DFT (LDA) run on BaPbZr2O6 (space group P4/mmm), -0.5% (001) biaxial strain finished: electron effective mass = 0.89 m_e
DFT-PBE run on Cs2LiScCl6 (space group R-3m) finished: hole eff. mass (directional harmonic avg.) = 1.688 m_e
DFT-PBE run on HgZnSTe (space group R3m) finished: c44 = 16.38 GPa, ν_H = 0.321, v_L (polycrystal) = 3.388 km s⁻¹, polycrystalline transverse sound velocity = 1.740 km s⁻¹, Debye temperature (elastic) = 191.1 K
optB88-vdW run on HfTiSi2 (space group P21/m) finished: N(E) within ~0.2 eV of E_F = 0.286 states/eV per atom
MACE-MPA-0 (machine-learned potential) run on TiCu3O4 (space group P2/m), pressure: 1.5 GPa finished: atomic volume = 11.9 Å3/atom
DFT-r2SCAN run on MgZn2S3 (space group Cm), Cm order finished: volumetric mass density = 3.387 g/cm^3, mean nearest-neighbour distance = 2.349 Å, a-axis lattice constant = 6.704 Å, b-axis length = 11.62 Å, c-axis length = 6.708 Å, cell angle beta (conventional cell) = 109.4 °
r²SCAN+D3(BJ) run on As2I2F11 (space group C2) finished: mean distance d_avg of the 6 nearest atoms from the As site = 1.757 Å
PBE0@PBE run on In2GaN3 (space group Cmc21) finished: theoretical bandgap = 1.70 eV
DFT-PBE run on stishovite (SiO2) (space group P42/mnm), +4.5% uniaxial strain along [110] finished: mean clamped-ion dielectric constant = 3.439; vs measured: unstrained SiO2 (amorphous): electronic permittivity 2.13
DFT-PBEsol run on TaIrAl2 (space group I-4m2) finished: atomic volume = 15.1 Å3/atom
DFT-PBEsol run on Hf2ZrGe3N8 (space group P1), cell parameters taken from Hf2ZrSi3N8 finished: theoretical bandgap = 2.33 eV
DFT-PBEsol run on SnSi3O8 (space group Immm), -2% (001) biaxial strain finished: electron effective mass = 0.36 m_e
DFT (LDA) run on Hf2Ti7 (space group Amm2), uniaxially strained by +3% along [100] finished: atomic volume = 17.3 Å3/atom
DFT-PBEsol run on RuCo5 (space group Amm2) finished: longest Co bond length in the first coordination shell = 2.569 Å
HSEsol run on PbTiO3 (space group R3m), cell parameters taken from BaTiO3 finished: theoretical bandgap = 3.54 eV
DFT-r2SCAN run on H2HfWO6 (space group R-3) (remark: without LO-TO splitting) finished: highest Γ-point phonon frequency = 1315 cm-1